DFT results

compound	symmetry	case	theory	remark	result
Mg4AsPN6	Cm, #8	-	LDA	-	electron effective mass m* 0.36 m_0
Hf3Se3S2Te	P1, #1	-	rVV10	-	calculated energy gap 0.4 eV
ZrTa3O6	R-3	-	SevenNet-0 (machine-learned potential)	-	incompressibility 113 GPa
Ga3AlN2Sb2	R3m	-	r2SCAN+rVV10	-	formation energy per atom 0.1 eV per atom
Fe2InB2	Cmmm	on the lattice of Fe2AlB2	r²SCAN	-	density of states within about 0.2 eV of the Fermi energy 0.194 states/eV per atom; spin polarization near the Fermi level 19.26 %; highest spin magnetic moment among all atomic sites 1.508 μ_B
MgZn2Se2Te	Cm, #8	-	PET-OMAD-S (machine-learned potential)	-	volume per atom 26 Å^3/atom
Au7Cu	Fm-3m	-	SG4	-	formation energy per atom 0.0 eV per atom
NaPrSe2	R-3m, #166	-	PBEsol	-	density of states within about 0.2 eV of the Fermi energy 1.736 states/eV per atom; Fermi-surface average of vF 0.499 10⁵ m/s; spin polarization near the Fermi level 100 %; highest spin magnetic moment among all atomic sites 1.929 μ_B
MgHg2ZnTe4	R3m, #160	-	PET-OMAD-S (machine-learned potential)	-	incompressibility 41 GPa
SrIrGa3	I4mm, #107	-	SevenNet-l3i5 (machine-learned potential)	-	incompressibility 58 GPa
MnRh	Pm-3m, #221	+0.8% biaxial strain in the (110) plane	r²SCAN	without LO-TO splitting	highest optical phonon frequency at Γ 234 cm^-1
AgLiSn2Br6	R3, #146	-	r²SCAN	-	density 4.358 g/cc; ⟨dNN⟩ 2.745 Å; lattice constant a 7.456 Å; cell parameter along the c axis 19.74 Å; average distance from the Ag site to its 6 nearest neighbors 2.892 Å